Simulation summary

Within DFT-r2SCAN, avogadrite (KBF4) in Pnma is found to have a second-order elastic constant C$_{11}$ of 37.5 GPa, a second-order elastic constant C$_{12}$ of 22.7 GPa, a second-order elastic constant C$_{13}$ of 12.5 GPa, a second-order elastic constant C$_{22}$ of 34.9 GPa, a second-order elastic constant C$_{23}$ of 11.6 GPa and a second-order elastic constant C$_{33}$ of 47.6 GPa.